Computed values

Formula, System, Method, Remark, Result
a-SiO₂ (4.1 OH/nm²), "reaction O-H* + MoOCl4 → O-MoOCl3* + HCl at a full inhibitor layer of trimethoxy(propyl)silane (bound by Si(nPr)(OMe)3 + H* → SiC5H13O2* + CH4O; 2.8 per nm²), less one molecule per cell,, 1.45 nm² cell, gas at 10 Pa", transition-state theory on rev-vdW-DF2//r2SCAN+rVV10, not checked against measurements; one patch of a glass that a learned potential made; the slab has a lower form; with estimated vibrations, "Arrhenius activation energy at 400 °C, relative to the adsorbed state 0.67 eV; base-10 logarithm of the unimolecular rate constant from the adsorbed state in s⁻¹ at 400 °C 6.8; log10 of the reverse rate constant in s⁻¹ at 400 °C 9.7; Arrhenius activation energy for product desorption into the gas phase at 400 °C 0.59 eV; log10 k in s⁻¹ for the product desorption step at 400 °C 11.3; log10 of the reactive sticking probability at 400 °C -4.4"
amorphous Si3N4 with 4.3 NH2 and 4.3 NH per nm², "reaction N-H* + Mo(NtBu)2(NMe2)2 → N-Mo(NtBu)2(NMe2)* + HNMe2 (Mo(NtBu)2(NMe2)2 = bis(tert-butylimido)bis(dimethylamido)molybdenum), 2.33 nm² cell, gas at 10 Pa", transition-state theory on ωB97M-V//r2SCAN+rVV10, r2SCAN+rVV10 missed its lab check on sticking probabilities; its edge-sharing tetrahedra may be unusually reactive; one patch of a glass that a learned potential made; the slab has a lower form, "Arrhenius activation energy at 250 °C, relative to the adsorbed state 0.73 eV; base-10 logarithm of the unimolecular rate constant from the adsorbed state in s⁻¹ at 250 °C 2.9; log10 of the reverse rate constant in s⁻¹ at 250 °C 11.0; log10 of the reactive sticking probability at 250 °C -5.4"